polar orthorhombic (Pca21) Hf0.5Zr0.5O2 with Dy on 18.8% of the cation sites and compensating vacancies on 4.69% of the O sites, stress-free, one quasi-random Hf13Zr13Dy6O61 cell | DFT-HSE06 (remark: not checked against measurements; the polar phase is strongly distorted; a more distorted form of the stress-free polar phase is lower) | lattice constant a 5.253 Å | lattice constant b 5.136 Å | lattice constant c 5.148 Å
S substituting for one Co atom at a depth of 3.0 Å in Co/Si-terminated CoSi(100), S moves off-site on relaxation | rev-vdW-DF2 | height of S above the clean surface's top atoms -2.26 Å | displacement of S from the lattice site 0.81 Å | distance from S to the nearest Co 2.15 Å | distance from S to the nearest Si 2.26 Å | Bader charge of S -0.90 e | largest displacement of a host atom 0.68 Å
Ru(0001) with 1.0 F per nm² on its terrace, etch step *RuOF + *F → RuOF2(g) (the Ru is an adatom, and takes F from the terrace), 1.01 nm² cell | rev-vdW-DF2//r2SCAN+rVV10 (remark: not checked against measurements; its electronic state is in doubt; the open-shell product is less sure) | reaction energy (to the separated products) 4.52 eV | desorption energy of the gaseous product 4.37 eV
amorphous form of InGaZnO4, O atom (neighbours Ga at 1.80 Å (which has 4 O), Ga at 1.92 Å (5 O), In at 2.05 Å (6 O); 3.41 Å from the defect) at an O vacancy (charge +2; the missing O was bonded to 2 Ga and 1 Zn; nearest metals Ga at 2.3 Å, Zn at 2.6 Å, Ga at 3.0 Å, Ga at 3.4 Å and Zn at 3.4 Å) | r2SCAN with half a core hole (remark: such values missed their lab check; a learned potential made the glass) | shift of the onset of the O K-edge absorption (relative to the same atom without the defect) -0.06 eV | shift of the centroid of the O K-edge absorption (relative to the same atom without the defect) 0.01 eV